First-principles data

1. product complex of the gas-phase protolysis Ru(Me-amd)2(CO)2 + CH3CH(CH3)OH → Ru(CH3CH(CH3)O)(Me-amd)(CO)2 + HMe-amd, singlet; HMe-amd: N,N'-dimethylacetamidine, Me-amd: N,N'-dimethylacetamidinate: PW6B95-D3(BJ)//ωB97X-D3(BJ) (remark: not checked against measurements) enthalpy relative to the separated reactants at 298 K -47.2 kJ/mol
2. a shorted capacitor of polar (Pca21) Hf0.5Zr0.5O2 (001) between Ti-ended TiN(111) electrodes, 8 cation planes thick, ordered alloy, rock-salt TiN strained to fit the film, single domain, polarization counted from cubic fluorite, with Al in place of all the outermost cations and 1/2 O removed for each outermost cation at its top interface, at the top electrode: PBEsol on r²SCAN+rVV10 geometries (remark: the same calculation in r2SCAN+rVV10 missed its lab check; an interface reacted; includes any change in the interface's bonding) n-type SBH difference between polarization states (away from minus toward the electrode) 0.88 eV